Calculated properties

Compound & Symmetry & Case & Method & Work function φ [eV] \\
\hline
Cu5 Ga2 Pd1 & P4̄m2 & (112) slab & DFT (r2SCAN) & 4.83 \\